Computed values

monoclinic C$_4$HfNb$_5$ (No. 12) / DFT (r2SCAN) / shortest distance between two atoms 2.185 Å
AlCl5Y4 (No. 12) / DFT (r2SCAN) / shortest distance between two atoms 2.729 Å
monoclinic Si$_4$Ti$_3$Zr$_2$ (No. 14) / DFT (r2SCAN) / shortest distance between two atoms 2.409 Å
monoclinic AlAu$_3$Pd (No. 12) / DFT (r2SCAN) / shortest distance between two atoms 2.537 Å
monoclinic SrZn$_3$ (No. 12) / DFT (r2SCAN) / shortest distance between two atoms 2.634 Å
monoclinic Li$_2$O$_3$Ta (No. 12) / hybrid DFT (HSE06) / shortest distance between two atoms 1.970 Å
monoclinic Al$_2$InN$_4$Sc (No. 12) / DFT (r2SCAN) / shortest distance between two atoms 2.063 Å
V2Rh3 (Immm), (010) surface, 3.6 Å film / DFT-PBEsol (remark: doubtful: the cells may differ in a second way, such as a distortion that only some of them made, so their differences needn't come from the stated change) / shortest distance between two atoms 2.215 Å
Y6GaTe5 (C2/m) / DFT (r2SCAN) / shortest distance between two atoms 2.845 Å
monoclinic ZrO2 (P21/c) / DFT-PBEsol / shortest distance between two atoms 2.052 Å
Mg2Pd3Zn4 (C2/m) / DFT (r2SCAN) / shortest distance between two atoms 2.591 Å
La4Bi2AsN2 (C2/m) / DFT (r2SCAN) / shortest distance between two atoms 2.254 Å
monoclinic Co$_2$Sc$_2$Si (No. 15) / DFT (r2SCAN) / shortest distance between two atoms 2.302 Å
Cu2HgIn2S5 (Cm) / DFT (r2SCAN) / shortest distance between two atoms 2.294 Å
monoclinic Ge$_4$NbW (No. 12) / DFT (r2SCAN) / shortest distance between two atoms 2.709 Å
monoclinic S$_2$Sc$_3$Se$_2$ (No. 12) / DFT (r2SCAN) / shortest distance between two atoms 2.619 Å